ZrSb<sub>2</sub> [#62] by r2SCAN+rVV10 → crystallographic density D<sub>x</sub> 7.72 g/cm^3, E<sub>coh</sub> 4.52 eV atom⁻¹, electronic DOS g(E<sub>F</sub>) 0.183 per eV per atom
Bi<sub>4</sub>Cd<sub>2</sub>Mg<sub>3</sub>Ca [#10] by r2SCAN+rVV10 → crystallographic density D<sub>x</sub> 6.75 g/cm^3, E<sub>coh</sub> 2.42 eV atom⁻¹
Nb10V14GaSn7H2 [Pmm2] by r²SCAN → crystallographic density D<sub>x</sub> 7.76 g/cm^3, energy relative to competing phases 60 meV per atom, E<sub>coh</sub> 4.87 eV atom⁻¹, electronic DOS g(E<sub>F</sub>) 0.61 per eV per atom
GeSb<sub>2</sub>Se<sub>7</sub> [#2] by r2SCAN+rVV10 → crystallographic density D<sub>x</sub> 4.85 g/cm^3, energy relative to competing phases 86 meV per atom, E<sub>coh</sub> 3.01 eV atom⁻¹
SnMg<sub>2</sub>GeP<sub>4</sub> [#7] by r²SCAN → crystallographic density D<sub>x</sub> 3.20 g/cm^3, energy relative to competing phases 7 meV per atom, E<sub>coh</sub> 3.42 eV atom⁻¹
VNb<sub>2</sub>O<sub>7</sub> [#9] by r2SCAN+U+rVV10 → crystallographic density D<sub>x</sub> 5.14 g/cm^3, energy relative to competing phases 30 meV per atom
Sn2GeAs4 [P1] by r2SCAN+rVV10 → crystallographic density D<sub>x</sub> 6.38 g/cm^3, energy relative to competing phases 75 meV per atom, E<sub>coh</sub> 3.32 eV atom⁻¹, electronic DOS g(E<sub>F</sub>) 0.26 per eV per atom
BiSe3 [P-31m] by r2SCAN+D4 → crystallographic density D<sub>x</sub> 5.29 g/cm^3, energy relative to competing phases 211 meV per atom, electronic DOS g(E<sub>F</sub>) 0.09 per eV per atom
ScGe<sub>3</sub>N<sub>5</sub> [#11] by r²SCAN → crystallographic density D<sub>x</sub> 4.49 g/cm^3, energy relative to competing phases 188 meV per atom, E<sub>coh</sub> 4.82 eV atom⁻¹
MnGeTeO6 [P312] by r2SCAN+U+rVV10 → crystallographic density D<sub>x</sub> 5.93 g/cm^3, energy relative to competing phases 15 meV per atom
Ir<sub>5</sub>Ni<sub>5</sub>Ba<sub>6</sub>Rb<sub>4</sub>O<sub>30</sub> [#164] by r²SCAN → crystallographic density D<sub>x</sub> 7.11 g/cm^3, energy relative to competing phases 24 meV per atom, E<sub>coh</sub> 4.80 eV atom⁻¹
Zr3MoN6 [Pnma] by r²SCAN → crystallographic density D<sub>x</sub> 5.51 g/cm^3, energy relative to competing phases 63 meV per atom, E<sub>coh</sub> 6.48 eV atom⁻¹
V2Fe2C [P4/nmm] by r²SCAN → crystallographic density D<sub>x</sub> 6.81 g/cm^3, energy relative to competing phases 93 meV per atom, E<sub>coh</sub> 5.53 eV atom⁻¹, electronic DOS g(E<sub>F</sub>) 0.52 per eV per atom
Bi2MnSnS6 [C2/m] by r²SCAN → crystallographic density D<sub>x</sub> 5.44 g/cm^3, energy relative to competing phases 16 meV per atom, E<sub>coh</sub> 3.45 eV atom⁻¹
CrPa<sub>2</sub>Si<sub>2</sub> [#12] by r²SCAN → crystallographic density D<sub>x</sub> 9.74 g/cm^3, energy relative to competing phases -20 meV per atom, E<sub>coh</sub> 5.54 eV atom⁻¹, electronic DOS g(E<sub>F</sub>) 0.99 per eV per atom
Nb<sub>5</sub>Si<sub>3</sub> [#140] by r²SCAN → crystallographic density D<sub>x</sub> 7.07 g/cm^3, energy relative to competing phases -61 meV per atom, E<sub>coh</sub> 6.51 eV atom⁻¹, electronic DOS g(E<sub>F</sub>) 0.37 per eV per atom; vs observed: density 7.2 g/cm³ (α)
SnP<sub>2</sub>S<sub>7</sub> [#5] by r2SCAN+rVV10 → crystallographic density D<sub>x</sub> 2.55 g/cm^3, energy relative to competing phases 34 meV per atom, E<sub>coh</sub> 3.51 eV atom⁻¹
FeAgRbF<sub>6</sub> [#62] by r2SCAN+U → crystallographic density D<sub>x</sub> 4.35 g/cm^3, energy relative to competing phases 5 meV per atom
CaTe [P63/mmc] by r²SCAN → crystallographic density D<sub>x</sub> 4.24 g/cm^3, E<sub>coh</sub> 4.06 eV atom⁻¹; vs observed: CaTe (B1, Fm-3m): density 4.33 g/cm³; CaTe (Fm-3m): cohesive energy 662 kJ/mol, or 3.43 eV per atom (heats of formation)
V<sub>3</sub>Nb<sub>2</sub>Ge [#166] by GGA-PBEsol → crystallographic density D<sub>x</sub> 7.77 g/cm^3, energy relative to competing phases 22 meV per atom, electronic DOS g(E<sub>F</sub>) 0.93 per eV per atom
MgGeO3 [C2/m] by r²SCAN → crystallographic density D<sub>x</sub> 4.62 g/cm^3, energy relative to competing phases 108 meV per atom, E<sub>coh</sub> 5.07 eV atom⁻¹; vs observed: MgGeO3 (ilmenite, R-3): density 4.97 g/cm³
Cu<sub>7</sub>Ni<sub>2</sub>H<sub>6</sub>Si<sub>12</sub>CO<sub>38</sub> [#2] by r2SCAN+U+rVV10 → crystallographic density D<sub>x</sub> 3.55 g/cm^3, energy relative to competing phases 33 meV per atom
GaCr<sub>2</sub>Ge [#139] by r²SCAN → crystallographic density D<sub>x</sub> 6.92 g/cm^3, energy relative to competing phases 104 meV per atom, E<sub>coh</sub> 3.40 eV atom⁻¹, electronic DOS g(E<sub>F</sub>) 0.62 per eV per atom
Sc<sub>2</sub>CuS<sub>4</sub> [#227] by r²SCAN → crystallographic density D<sub>x</sub> 3.35 g/cm^3, energy relative to competing phases 70 meV per atom, E<sub>coh</sub> 4.98 eV atom⁻¹, electronic DOS g(E<sub>F</sub>) 0.43 per eV per atom
TaInN [#36] by r²SCAN → crystallographic density D<sub>x</sub> 10.63 g/cm^3, E<sub>coh</sub> 5.89 eV atom⁻¹, electronic DOS g(E<sub>F</sub>) 0.21 per eV per atom
Cs<sub>2</sub>GeSi [#112] by r²SCAN → crystallographic density D<sub>x</sub> 3.80 g/cm^3, energy relative to competing phases 0 meV per atom, E<sub>coh</sub> 2.72 eV atom⁻¹
Cu<sub>4</sub>Ge<sub>2</sub>Sb<sub>5</sub> [#143], ISPIN = 1 by r2SCAN+rVV10 → crystallographic density D<sub>x</sub> 6.63 g/cm^3, E<sub>coh</sub> 3.40 eV atom⁻¹, electronic DOS g(E<sub>F</sub>) 0.195 per eV per atom
MnPd7 [Fm-3m] by r²SCAN → crystallographic density D<sub>x</sub> 11.13 g/cm^3, energy relative to competing phases -1 meV per atom, E<sub>coh</sub> 4.19 eV atom⁻¹, electronic DOS g(E<sub>F</sub>) 1.10 per eV per atom
anticotunnite Li<sub>2</sub>O by r²SCAN → crystallographic density D<sub>x</sub> 2.19 g/cm^3, energy relative to competing phases 89 meV per atom, E<sub>coh</sub> 3.89 eV atom⁻¹; vs observed: Li2O (CaF2 type, Fm-3m): density 2.013 g/cm³; Li2O (Fm-3m): cohesive energy 279.5 kcal/mol (atomization energy per formula unit)
NbLa<sub>3</sub>S<sub>5</sub> [#193] by r2SCAN+rVV10 → crystallographic density D<sub>x</sub> 5.57 g/cm^3, energy relative to competing phases 126 meV per atom, E<sub>coh</sub> 6.00 eV atom⁻¹, electronic DOS g(E<sub>F</sub>) 0.65 per eV per atom
SiP<sub>2</sub>ON<sub>4</sub> [#4], ISPIN = 1 by r2SCAN+rVV10 → crystallographic density D<sub>x</sub> 3.16 g/cm^3, E<sub>coh</sub> 5.09 eV atom⁻¹
TiNi<sub>2</sub>S<sub>4</sub> [#10] by r²SCAN → crystallographic density D<sub>x</sub> 4.32 g/cm^3, energy relative to competing phases 37 meV per atom, E<sub>coh</sub> 4.55 eV atom⁻¹, electronic DOS g(E<sub>F</sub>) 0.04 per eV per atom